{"formula": "rutile titanium dioxide", "sg": "P42/mnm, tetragonal", "case": "Os dopant on a Ti site (Os_{Ti}), charge +1, spin 3/2, about D2h symmetry, nucleus: Ti with 6 O at 1.91 to 2.01 Å, 3.6 Å from the atom with the most spin, mean of 4 alike", "xc": "DD-PBE0 on HSE06 geometries", "remark": "hardly checked against measurements for such a metal", "⁴⁷Ti isotropic hyperfine coupling constant [MHz]": -0.24, "⁴⁷Ti anisotropic hyperfine coupling b (A∥ = a + 2b) [MHz]": -0.20}